Ti3ZrHf2N6 (space group Cm, #8) by MACE-MPA-0 (machine-learned potential) => average volume per atom 10.9 A^3/atom
TiTaC2 (space group R-3m) by GGA-PBEsol => average volume per atom 10.5 A^3/atom